Simulation summary

Task: estimate the DFT-r2SCAN result for SnNi2LaGe [P4/nmm].
Answer: D(E_F) with spin-orbit interaction 0.62 per eV per atom

Q: What does r²SCAN+rVV10 give for MnMo6Te6 [C2/m]?
A: The average Mn Bader charge is 0.94 e, the average Mo Bader charge is 0.45 e and the average Te Bader charge is -0.61 e.

Task: estimate the DFT-HSE06 result for CuTm2B4O10 [P21/c] (remark: 4f levels left out).
Answer: calculated E_g 3.86 eV

Q: What does DFT-HSE06 give for Bi2ZnMg2 [Ibam]?
A: The calculated E_g is 0.00 eV.